r²SCAN+U predicts that Mo2P4O15 (P21, no. 4) has a formation energy per atom of -2.3 eV atom⁻¹.
r²SCAN+U gives Hf2V2O9 (C2/m, no. 12) a formation energy per atom of -3.1 eV atom⁻¹.
r²SCAN+U gives NiPtO3 (R-3) a calculated minimum direct band gap of 2.36 eV and a calculated band gap with SOC of 2.25 eV.
r²SCAN+U gives Mn5Ti3Ge2O20 (P2/m, no. 10) a formation energy per atom of -2.3 eV atom⁻¹.